{"formula": "Ca3Ga4Ge4", "sg": "C2/m, #12", "xc": "r2SCAN meta-GGA", "optical absorption per unit volume of a small spherical particle in water between 400 and 700 nm [μm²/μm³]": 11, "optical absorption per unit volume of a small spherical particle in water between 700 and 1350 nm [μm²/μm³]": 4.9}
{"formula": "TiTa3Co2", "sg": "Fmm2, #42", "xc": "r2SCAN meta-GGA", "optical absorption per unit volume of a small spherical particle in water between 400 and 700 nm [μm²/μm³]": 11, "optical absorption per unit volume of a small spherical particle in water between 700 and 1350 nm [μm²/μm³]": 3.7}
{"formula": "Fe4Pd5Pt", "sg": "P4/mmm, #123", "xc": "r2SCAN meta-GGA", "optical absorption per unit volume of a small spherical particle in water between 400 and 700 nm [μm²/μm³]": 15, "optical absorption per unit volume of a small spherical particle in water between 700 and 1350 nm [μm²/μm³]": 4.2}
{"formula": "NiAuZn3", "sg": "P2_1/m, #11", "xc": "r2SCAN meta-GGA", "optical absorption per unit volume of a small spherical particle in water between 400 and 700 nm [μm²/μm³]": 14, "optical absorption per unit volume of a small spherical particle in water between 700 and 1350 nm [μm²/μm³]": 4.2}
{"formula": "Pd6Sn2Ge", "sg": "P-62m, #189", "xc": "r2SCAN meta-GGA", "optical absorption per unit volume of a small spherical particle in water between 400 and 700 nm [μm²/μm³]": 16, "optical absorption per unit volume of a small spherical particle in water between 700 and 1350 nm [μm²/μm³]": 5.8}
{"formula": "Cu2Zn6Al", "sg": "C2/m, #12", "xc": "r2SCAN meta-GGA", "optical absorption per unit volume of a small spherical particle in water between 400 and 700 nm [μm²/μm³]": 9.3, "optical absorption per unit volume of a small spherical particle in water between 700 and 1350 nm [μm²/μm³]": 1.7}
{"formula": "Ti9ZnIn2", "sg": "P4/mmm", "xc": "r2SCAN meta-GGA", "optical absorption per unit volume of a small spherical particle in water between 400 and 700 nm [μm²/μm³]": 15, "optical absorption per unit volume of a small spherical particle in water between 700 and 1350 nm [μm²/μm³]": 3.8}
{"formula": "La5PdGa4", "sg": "P4/mmm, #123", "xc": "r2SCAN meta-GGA", "optical absorption per unit volume of a small spherical particle in water between 400 and 700 nm [μm²/μm³]": 18, "optical absorption per unit volume of a small spherical particle in water between 700 and 1350 nm [μm²/μm³]": 3.8}
{"formula": "Mg3Sn2", "sg": "R-3c, #167", "xc": "r2SCAN meta-GGA", "optical absorption per unit volume of a small spherical particle in water between 400 and 700 nm [μm²/μm³]": 5.6, "optical absorption per unit volume of a small spherical particle in water between 700 and 1350 nm [μm²/μm³]": 1.3}
{"formula": "Y2MgIr4Sn3", "sg": "P-4m2, #115", "xc": "r2SCAN meta-GGA", "optical absorption per unit volume of a small spherical particle in water between 400 and 700 nm [μm²/μm³]": 17, "optical absorption per unit volume of a small spherical particle in water between 700 and 1350 nm [μm²/μm³]": 6.7}
{"formula": "Sc2Zn3Ge3", "sg": "Pmmm, #47", "xc": "r2SCAN meta-GGA", "optical absorption per unit volume of a small spherical particle in water between 400 and 700 nm [μm²/μm³]": 12, "optical absorption per unit volume of a small spherical particle in water between 700 and 1350 nm [μm²/μm³]": 4.1}
{"formula": "Zr3IrAu2Zn3", "sg": "P-62m, #189", "xc": "r2SCAN meta-GGA", "optical absorption per unit volume of a small spherical particle in water between 400 and 700 nm [μm²/μm³]": 12, "optical absorption per unit volume of a small spherical particle in water between 700 and 1350 nm [μm²/μm³]": 6.6}
{"formula": "La3Pd4Si2", "sg": "C2/m, #12", "xc": "r2SCAN meta-GGA", "optical absorption per unit volume of a small spherical particle in water between 400 and 700 nm [μm²/μm³]": 19, "optical absorption per unit volume of a small spherical particle in water between 700 and 1350 nm [μm²/μm³]": 6.7}
{"formula": "Mg16InAl12", "sg": "I-43m, #217", "xc": "r2SCAN meta-GGA", "optical absorption per unit volume of a small spherical particle in water between 400 and 700 nm [μm²/μm³]": 4.7, "optical absorption per unit volume of a small spherical particle in water between 700 and 1350 nm [μm²/μm³]": 1.4}
{"formula": "La4Pd12Zn", "sg": "Im-3m, #229", "xc": "r2SCAN meta-GGA", "optical absorption per unit volume of a small spherical particle in water between 400 and 700 nm [μm²/μm³]": 11, "optical absorption per unit volume of a small spherical particle in water between 700 and 1350 nm [μm²/μm³]": 5.2}
{"formula": "Sc5MgSb6", "sg": "C2/m, #12", "xc": "r2SCAN+rVV10", "optical absorption per unit volume of a small spherical particle in water between 400 and 700 nm [μm²/μm³]": 13, "optical absorption per unit volume of a small spherical particle in water between 700 and 1350 nm [μm²/μm³]": 5.1}
{"formula": "Sr4AlBi4", "sg": "P4_2/nmc, #137", "xc": "r2SCAN+rVV10", "optical absorption per unit volume of a small spherical particle in water between 400 and 700 nm [μm²/μm³]": 9.2, "optical absorption per unit volume of a small spherical particle in water between 700 and 1350 nm [μm²/μm³]": 5.4}
{"formula": "Mg2AgAl2", "sg": "C2/m, #12", "xc": "r2SCAN meta-GGA", "optical absorption per unit volume of a small spherical particle in water between 400 and 700 nm [μm²/μm³]": 6.6, "optical absorption per unit volume of a small spherical particle in water between 700 and 1350 nm [μm²/μm³]": 2.3}
{"formula": "La6PdAu", "sg": "I4/mmm, #139", "xc": "r2SCAN meta-GGA", "optical absorption per unit volume of a small spherical particle in water between 400 and 700 nm [μm²/μm³]": 17, "optical absorption per unit volume of a small spherical particle in water between 700 and 1350 nm [μm²/μm³]": 3.3}
{"formula": "NiPdPt2", "sg": "R-3m, #166", "xc": "r2SCAN meta-GGA", "optical absorption per unit volume of a small spherical particle in water between 400 and 700 nm [μm²/μm³]": 14, "optical absorption per unit volume of a small spherical particle in water between 700 and 1350 nm [μm²/μm³]": 2.6}
{"formula": "LaIn2Ga", "sg": "P4/mmm, #123", "xc": "r2SCAN meta-GGA", "optical absorption per unit volume of a small spherical particle in water between 400 and 700 nm [μm²/μm³]": 15, "optical absorption per unit volume of a small spherical particle in water between 700 and 1350 nm [μm²/μm³]": 3.4}
{"formula": "Rh2MnSi", "sg": "P4/mmm, #123", "xc": "r2SCAN meta-GGA", "optical absorption per unit volume of a small spherical particle in water between 400 and 700 nm [μm²/μm³]": 13, "optical absorption per unit volume of a small spherical particle in water between 700 and 1350 nm [μm²/μm³]": 6.0}
{"formula": "Y5Pd2Te", "sg": "I4/mcm", "xc": "r2SCAN meta-GGA", "optical absorption per unit volume of a small spherical particle in water between 400 and 700 nm [μm²/μm³]": 25, "optical absorption per unit volume of a small spherical particle in water between 700 and 1350 nm [μm²/μm³]": 6.1}
{"formula": "SrGaTeO5", "sg": "C2/c", "xc": "r2SCAN meta-GGA", "optical absorption per unit volume of a small spherical particle in water between 400 and 700 nm [μm²/μm³]": 0.33, "optical absorption per unit volume of a small spherical particle in water between 700 and 1350 nm [μm²/μm³]": 12}
{"formula": "La3CoGa10", "sg": "Pmmm, #47", "xc": "r2SCAN meta-GGA", "optical absorption per unit volume of a small spherical particle in water between 400 and 700 nm [μm²/μm³]": 13, "optical absorption per unit volume of a small spherical particle in water between 700 and 1350 nm [μm²/μm³]": 4.8}
{"formula": "ZrNiZnAl", "sg": "F-43m, #216", "xc": "r2SCAN meta-GGA", "optical absorption per unit volume of a small spherical particle in water between 400 and 700 nm [μm²/μm³]": 11, "optical absorption per unit volume of a small spherical particle in water between 700 and 1350 nm [μm²/μm³]": 4.9}
{"formula": "CoNi2Zn", "sg": "Pmmm, #47", "xc": "r2SCAN meta-GGA", "optical absorption per unit volume of a small spherical particle in water between 400 and 700 nm [μm²/μm³]": 17, "optical absorption per unit volume of a small spherical particle in water between 700 and 1350 nm [μm²/μm³]": 3.8}
{"formula": "TiNi15Si4", "sg": "P4/mmm, #123", "xc": "r2SCAN meta-GGA", "optical absorption per unit volume of a small spherical particle in water between 400 and 700 nm [μm²/μm³]": 14, "optical absorption per unit volume of a small spherical particle in water between 700 and 1350 nm [μm²/μm³]": 2.4}
{"formula": "Sc2MgHfAs4", "sg": "P2/m, #10", "xc": "r2SCAN meta-GGA", "optical absorption per unit volume of a small spherical particle in water between 400 and 700 nm [μm²/μm³]": 12, "optical absorption per unit volume of a small spherical particle in water between 700 and 1350 nm [μm²/μm³]": 3.2}
{"formula": "CaNi4In6", "sg": "I-42m, #121", "xc": "r2SCAN meta-GGA", "optical absorption per unit volume of a small spherical particle in water between 400 and 700 nm [μm²/μm³]": 11, "optical absorption per unit volume of a small spherical particle in water between 700 and 1350 nm [μm²/μm³]": 3.7}
{"formula": "YCuZn6", "sg": "R-3m, #166", "xc": "r2SCAN meta-GGA", "optical absorption per unit volume of a small spherical particle in water between 400 and 700 nm [μm²/μm³]": 16, "optical absorption per unit volume of a small spherical particle in water between 700 and 1350 nm [μm²/μm³]": 3.0}
{"formula": "Sr2AlSn3", "sg": "Cm", "xc": "r2SCAN meta-GGA", "optical absorption per unit volume of a small spherical particle in water between 400 and 700 nm [μm²/μm³]": 13, "optical absorption per unit volume of a small spherical particle in water between 700 and 1350 nm [μm²/μm³]": 5.5}